DFT results

Crystal; Space group; System; Method; Remark; Result
monoclinic tungsten(VI) oxide; P21/c; Ta_{i}; r²SCAN; -; nearest-neighbour Ta–O distance, charge state +5 1.95 Å
rhombohedral ordered PbZr0.5Ti0.5O3; R3m; Ta_{Ti}; HSE06; this charge state isn't settled; "nearest-neighbour Ta–O distance, charge state +1 1.92 Å; Ta off-site displacement, q = +1 0.06 Å; nearest-neighbour Ta–O distance, charge state 0 1.92 Å; Ta off-site displacement, q = 0 0.06 Å"
YAG (YAG); -; Ta_{Y}; HSE06; -; "nearest-neighbour Ta–O distance, charge state -1 2.22 Å; Ta off-site displacement, q = -1 0.24 Å"
HfO2; Pca21; Ta on Hf's site; DD-RSH-CAM; -; "nearest-neighbour Ta–O distance, charge state +1 1.91 Å; Ta off-site displacement, q = +1 0.02 Å; nearest-neighbour Ta–O distance, charge state 0 2.01 Å; Ta off-site displacement, q = 0 0.03 Å; nearest-neighbour Ta–O distance, charge state -1 2.12 Å; Ta off-site displacement, q = -1 0.05 Å"
wurtzite beryllium oxide; -; Ta_{Be}; DD-RSH-CAM; -; "nearest-neighbour Ta–O distance, charge state -4 2.00 Å; Ta off-site displacement, q = -4 0.47 Å; nearest-neighbour Ta–O distance, charge state -5 2.01 Å; Ta off-site displacement, q = -5 0.44 Å"
orthorhombic ordered Hf0.5Zr0.5O2; Cmmm; Ta_{Zr}; DD-RSH-CAM; this charge state isn't settled; "nearest-neighbour Ta–O distance, charge state +1 1.98 Å; Ta off-site displacement, q = +1 0.01 Å; nearest-neighbour Ta–O distance, charge state 0 2.02 Å; Ta off-site displacement, q = 0 0.00 Å; nearest-neighbour Ta–O distance, charge state -1 2.12 Å; Ta off-site displacement, q = -1 0.00 Å"
zeta-niobium(V) oxide; -; Ta_{i}; DD-RSH-CAM; "the guest may have taken a host atom's site; this charge state isn't settled"; "nearest-neighbour Ta–O distance, charge state +5 1.92 Å; nearest-neighbour Ta–O distance, charge state +3 1.81 Å; nearest-neighbour Ta–O distance, charge state +2 1.82 Å; nearest-neighbour Ta–O distance, charge state +1 1.82 Å"
Cu2O; Pn-3m; Ta on Cu's site; HSE06; -; "nearest-neighbour Ta–O distance, charge state -1 1.78 Å; Ta off-site displacement, q = -1 0.46 Å"
tetragonal germania; -; Ta_{Ge}; DD-RSH-CAM; -; "nearest-neighbour Ta–O distance, charge state +1 1.95 Å; Ta off-site displacement, q = +1 0.00 Å; nearest-neighbour Ta–O distance, charge state 0 1.99 Å; Ta off-site displacement, q = 0 0.00 Å"
wurtzite zinc oxide; P63mc; Ta_{Zn}; r²SCAN; -; "nearest-neighbour Ta–O distance, charge state +3 1.87 Å; Ta off-site displacement, q = +3 0.05 Å"
rutile titanium dioxide; P42/mnm; Ta_{i}; DD-RSH-CAM; "the guest may have taken a host atom's site; this charge state isn't settled"; "nearest-neighbour Ta–O distance, charge state +5 1.87 Å; nearest-neighbour Ta–O distance, charge state +4 1.87 Å; nearest-neighbour Ta–O distance, charge state +3 1.87 Å"
rhombohedral indium gallium zinc oxide; R3m; Ta_{In}; r²SCAN; -; "nearest-neighbour Ta–O distance, charge state +2 2.00 Å; Ta off-site displacement, q = +2 0.05 Å"